First-principles data

Calculations on Ag₂MgBa₃ (space group P4/mmm) (lattice parameters set to Ca₃MgAg₂ values) with MS0 yield a density of states within about 0.2 eV of the Fermi energy of 0.919 states/eV per atom.